{"compound": "Mo1 Se1 Te1", "space_group": "P3m1, no. 156", "method": "optB88-vdW", "theoretical energy gap [eV]": 0.00}
{"compound": "Bi2 O2 Se1", "space_group": "I4/mmm, no. 139", "method": "GW (G₀W₀@PBE)", "theoretical energy gap [eV]": 1.11}